Computed values

Task: estimate the r²SCAN result for the V_Hf–H complex in HfN in Fm-3m, No. 225 (H next to 1 N).
Answer: Bader charge of H 0.46 e and Bader volume of H 2.6 Å³

Task: estimate the GGA-PBEsol result for P42/nmc-phase ZrO2 (tetragonal) (clamped to the polar phase's (011) plane at +2% biaxial strain, in its own lowest orientation) (remark: not checked against measurements).
Answer: shortest edge of the pseudocubic cell 5.069 Å, middle edge of the pseudocubic cell 5.069 Å and longest edge of the pseudocubic cell 5.362 Å